Computed values

bare, unpassivated (-111) surface of the monoclinic polymorph of ZrO2, surface Zr atom (bonded to 6 O, and to Cl of the adsorbate; 1.4 Å below the adsorbate-free surface's top heavy atom; one of 4 alike) beside the adsorbed product of the step HfCl3* → HfCl2* + Cl* (earlier: HfCl4 dissociates at its bond to Cl), adsorbed at a surface density of 0.75 × 10¹⁴ per cm² by r²SCAN on r²SCAN+rVV10 geometries (remark: the product may have lower forms) => Bader charge on Zr in the ground state 2.61 e, q_Bader(Zr) with the core hole (hole charge included) 2.65 e, range (max − min) of Zr 3d5/2 shifts over like atoms in the initial-state approximation 0.22 eV